Computed values

PBEsol run on NbIr (P4/mmm), -1% uniaxial strain along [001] (remark: doubtful) finished: total energy per atom referenced to zero strain = 1.731 meV/atom
N12 run on CsLaSTe (R3m), -2.4% biaxial strain in the (0001) plane finished: total energy per atom referenced to zero strain = 9.011 meV/atom, direction-averaged in-plane stress σip (positive for tension) = -1.547 GPa
MACE-MPA-0 (machine-learned potential) run on Ir3Ru3V2 (R-3m), +1.8% shear strain between [0001] and [11-20] finished: total energy per atom referenced to zero strain = 2.344 meV/atom, σ_shear = 2.970 GPa
SevenNet-0 (machine-learned potential) run on Cs4PtO4 (C2/m), +1.5% biaxial strain in the (001) plane finished: total energy per atom referenced to zero strain = 1.790 meV/atom, direction-averaged in-plane stress σip (positive for tension) = 0.716 GPa
GAM run on Sn5STe4 (R-3m), +1% biaxial strain in the (10-10) plane finished: total energy per atom referenced to zero strain = -5.227 meV/atom, direction-averaged in-plane stress σip (positive for tension) = 0.234 GPa
MACE-MPA-0 (machine-learned potential) run on CuAlCo5 (I4mm), -0.8% biaxial strain in the (001) plane finished: total energy per atom referenced to zero strain = 0.332 meV/atom, direction-averaged in-plane stress σip (positive for tension) = -0.611 GPa
PET-MAD-S 1.6+D3(BJ) (machine-learned potential) run on Sb4S3Se3, sheet, +4% biaxial strain in its plane finished: total energy per atom referenced to zero strain = 13.18 meV/atom, avg. in-plane σ2D (tension > 0) = 1.317 N/m
PBEsol run on CdZnSr4Si4O2S12 (P-4), +1% uniaxial strain along [100] finished: total energy per atom referenced to zero strain = 0.428 meV/atom, stress along the uniaxial loading direction (positive for tension) = 0.617 GPa
PET-MAD-S 1.6 (machine-learned potential) run on Cr10W (C2/m), +1% biaxial strain in the (010) plane finished: total energy per atom referenced to zero strain = 3.176 meV/atom, direction-averaged in-plane stress σip (positive for tension) = 4.249 GPa
r²SCAN+rVV10 run on SiH4 (I-43m), -1.6% biaxial strain in the (111) plane finished: total energy per atom referenced to zero strain = 0.644 meV/atom, direction-averaged in-plane stress σip (positive for tension) = -0.252 GPa
Stillinger-Weber (force field) run on Zn2Cd3Se2Te3 (R3m), +6.75% shear strain between [1-100] and [0001] finished: total energy per atom referenced to zero strain = 9.184 meV/atom, σ_shear = 1.498 GPa
GFN1-xTB (tight binding) run on Pb4SnSe2Te3 (Imm2), +3% biaxial strain in the (010) plane finished: total energy per atom referenced to zero strain = 35.77 meV/atom, direction-averaged in-plane stress σip (positive for tension) = 5.502 GPa